Simulation summary

| crystal | functional | remark | result | measured |
|---|---|---|---|---|
| Pd(111)/single-layer WSi₂N₄ contact | r²SCAN+rVV10 with HSE06 band edges | this method failed a lab check: a barrier's change between two contacts, against spectra | electron barrier 1.317 eV; hole barrier 1.377 eV | - |
| Au(111) on HfO2(110) (polar orthorhombic hafnia structure) | r²SCAN+rVV10 with HSE06 band edges | - | electron barrier 3.58 eV | Au on HfO2: Schottky barrier for electrons = 3.7 eV (ALD film on (100) Si, internal photoemission) |
| cubic Mg₂Sn(110) covered by orthorhombic Ag₃Sn(100) | r²SCAN+rVV10 with HSE06 band edges | this method failed a lab check: a barrier's change between two metals on one substrate | electron barrier -0.04 eV; hole barrier 0.08 eV | - |
| Pm-3m RuAl(110) on Pca21 HfO2(110) | r²SCAN+rVV10 with HSE06 band edges | this method failed a lab check: a barrier's change between two metals on one substrate | electron barrier 2.60 eV; hole barrier 3.44 eV | - |